Computed values

Gd₂O₂Te (space group #139) | r2SCAN | magnitude of the spin contribution to the gadolinium magnetic moment in the presence of SOC 6.82 μ_B
Cs₂HgNp₃S₈ (space group #160) | r²SCAN+rVV10 | magnitude of the spin contribution to the neptunium magnetic moment in the presence of SOC 2.37 μ_B | magnitude of the spin contribution to the sulfur magnetic moment in the presence of SOC 0.14 μ_B | total spin moment M_spin with spin–orbit coupling (SOC) 6.64 μB per formula unit
U₂Co₃Si₅ (space group #72) | r2SCAN | magnitude of the spin contribution to the uranium magnetic moment in the presence of SOC 1.63 μ_B
NbFeRuPt (space group #47) | r2SCAN | magnitude of the spin contribution to the niobium magnetic moment in the presence of SOC 0.37 μ_B | magnitude of the spin contribution to the iron magnetic moment in the presence of SOC 2.90 μ_B | magnitude of the spin contribution to the ruthenium magnetic moment in the presence of SOC 0.34 μ_B | total spin moment M_spin with spin–orbit coupling (SOC) 2.69 μB per formula unit
BaCoPuS₃ (space group #63) | r2SCAN | magnitude of the spin contribution to the cobalt magnetic moment in the presence of SOC 1.85 μ_B | magnitude of the spin contribution to the plutonium magnetic moment in the presence of SOC 4.52 μ_B | total spin moment M_spin with spin–orbit coupling (SOC) 2.86 μB per formula unit
(NH₄)₂ReI₆ (space group #128) | r²SCAN+rVV10 | magnitude of the spin contribution to the rhenium magnetic moment in the presence of SOC 2.06 μ_B
LiLa₂IrO₆ (space group #14) | r2SCAN | magnitude of the spin contribution to the iridium magnetic moment in the presence of SOC 0.71 μ_B
La₂CuPtO₆ (space group #11) | r2SCAN | magnitude of the spin contribution to the copper magnetic moment in the presence of SOC 0.52 μ_B
W₂CoPt (space group #139) | r2SCAN | magnitude of the spin contribution to the cobalt magnetic moment in the presence of SOC 1.30 μ_B
Hf₃FeSn (space group #11) | r2SCAN | magnitude of the spin contribution to the iron magnetic moment in the presence of SOC 1.45 μ_B
BaVTe3 (space group Cmc21) | r²SCAN+rVV10 | magnitude of the spin contribution to the vanadium magnetic moment in the presence of SOC 1.78 μ_B | magnitude of the spin contribution to the tellurium magnetic moment in the presence of SOC 0.16 μ_B | total spin moment M_spin with spin–orbit coupling (SOC) 1.19 μB per formula unit
Sr2CoPtO6 (space group P-1) | r²SCAN+U | magnitude of the spin contribution to the cobalt magnetic moment in the presence of SOC 2.92 μ_B | magnitude of the spin contribution to the platinum magnetic moment in the presence of SOC 0.34 μ_B | magnitude of the spin contribution to the oxygen magnetic moment in the presence of SOC 0.18 μ_B | total spin moment M_spin with spin–orbit coupling (SOC) 4.70 μB per formula unit
KLiPu₂Te₄ (space group #63) | r²SCAN+rVV10 | magnitude of the spin contribution to the plutonium magnetic moment in the presence of SOC 4.79 μ_B
Fr₂UI₆ (space group #225) | r²SCAN+U | magnitude of the spin contribution to the uranium magnetic moment in the presence of SOC 1.97 μ_B
LiWSb₂O₈ (space group #65) | r²SCAN+U | magnitude of the spin contribution to the tungsten magnetic moment in the presence of SOC 0.39 μ_B
AgMn2GeTe4 (space group I-42m) | r²SCAN+rVV10 | magnitude of the spin contribution to the manganese magnetic moment in the presence of SOC 4.31 μ_B | total spin moment M_spin with spin–orbit coupling (SOC) 9.02 μB per formula unit
NiPtCm₂O₆ (space group #14) | r²SCAN+U | magnitude of the spin contribution to the nickel magnetic moment in the presence of SOC 1.67 μ_B | Cm spin moment magnitude (with SOC) 6.19 μ_B | total spin moment M_spin with spin–orbit coupling (SOC) 1.99 μB per formula unit
GdYI₆ (space group #5) | r²SCAN+rVV10 | magnitude of the spin contribution to the gadolinium magnetic moment in the presence of SOC 6.98 μ_B | total spin moment M_spin with spin–orbit coupling (SOC) 6.98 μB per formula unit
Fr₂TlFeO₄ (space group #82) | r²SCAN+U | magnitude of the spin contribution to the iron magnetic moment in the presence of SOC 3.73 μ_B
Tl3NpSb2Te6 (space group C2/m) | r²SCAN+rVV10 | magnitude of the spin contribution to the neptunium magnetic moment in the presence of SOC 3.68 μ_B
BaCeCuTeSe2 (space group Cmcm) | r²SCAN+rVV10 | magnitude of the spin contribution to the cerium magnetic moment in the presence of SOC 1.02 μ_B
Cu₂TaF₈ (space group #164) | r²SCAN+U | magnitude of the spin contribution to the copper magnetic moment in the presence of SOC 0.41 μ_B | total spin moment M_spin with spin–orbit coupling (SOC) 0.99 μB per formula unit
WCl4 (space group P-1) | r²SCAN+U+rVV10 | magnitude of the spin contribution to the tungsten magnetic moment in the presence of SOC 1.19 μ_B
Ti₂NiPtGa₂ (space group #187) | r2SCAN | magnitude of the spin contribution to the titanium magnetic moment in the presence of SOC 0.43 μ_B
NpFeCoP₂ (space group #119) | r2SCAN | magnitude of the spin contribution to the neptunium magnetic moment in the presence of SOC 3.47 μ_B | magnitude of the spin contribution to the iron magnetic moment in the presence of SOC 0.28 μ_B | magnitude of the spin contribution to the cobalt magnetic moment in the presence of SOC 0.22 μ_B
Mn₂IrGa (space group #123) | r2SCAN | magnitude of the spin contribution to the manganese magnetic moment in the presence of SOC 3.65 μ_B
Ba3EuPa2O9 (space group C2) | r2SCAN | magnitude of the spin contribution to the europium magnetic moment in the presence of SOC 6.50 μ_B | total spin moment M_spin with spin–orbit coupling (SOC) 6.92 μB per formula unit
HfVTe4 (space group P2/m) | r²SCAN+rVV10 | magnitude of the spin contribution to the vanadium magnetic moment in the presence of SOC 1.78 μ_B | total spin moment M_spin with spin–orbit coupling (SOC) 1.58 μB per formula unit
Ba₃SrAm₂Ir₂O₁₂ (space group #81) | r2SCAN | magnitude of the spin contribution to the americium magnetic moment in the presence of SOC 4.56 μ_B | magnitude of the spin contribution to the iridium magnetic moment in the presence of SOC 0.49 μ_B | total spin moment M_spin with spin–orbit coupling (SOC) 7.92 μB per formula unit
TlOs(PO4)2 (space group P-3) | r2SCAN | magnitude of the spin contribution to the osmium magnetic moment in the presence of SOC 1.28 μ_B
Am2Ge (space group P-62m) | r2SCAN | magnitude of the spin contribution to the germanium magnetic moment in the presence of SOC 0.24 μ_B | total spin moment M_spin with spin–orbit coupling (SOC) 13.71 μB per formula unit
Ba₂FeSnO₆ (space group #123) | r²SCAN+U | magnitude of the spin contribution to the iron magnetic moment in the presence of SOC 3.56 μ_B | total spin moment M_spin with spin–orbit coupling (SOC) 4.00 μB per formula unit